Q: What does DFT (PBEsol) give for the (100) surface of KZrF5 (space group Immm) (10.4 Å film)?
A: The E_surf is 0.3 J m-2.

Task: estimate the DFT (PBEsol) result for the (100) surface of Pt2Sn (space group I4/mmm) (3.9 Å film).
Answer: E_surf 1.6 J m-2

Task: estimate the PET-OMAD-S (machine-learned potential) result for TaAsTe(001) (space group Immm) (12.9 Å slab).
Answer: E_surf 1.2 J m-2

Task: estimate the DFT (r2SCAN) result for Be2Hf(11-20) (space group P6/mmm) (5.6 Å slab).
Answer: E_surf 2.7 J m-2

Task: estimate the DFT (LDA) result for MnIr3(11-20) (space group P-6m2) (6.7 Å slab) (remark: doubtful: it includes the strain energy of another functional's geometry).
Answer: E_surf 4.1 J m-2

Task: estimate the DFT (PBEsol) result for Mg2Zn3SSe4(100) (space group Imm2) (8.0 Å slab).
Answer: E_surf 0.4 J m-2

Task: estimate the r²SCAN+D3(BJ) result for 2H-CuAlO2(10-10) (12.3 Å slab).
Answer: E_surf 1.4 J m-2

Q: What does hybrid DFT (HSE06) give for Nb8Rh(110) (space group I4/mmm) (6.8 Å slab) (remark: doubtful: it includes the strain energy of another functional's geometry)?
A: The E_surf is 2.7 J m-2.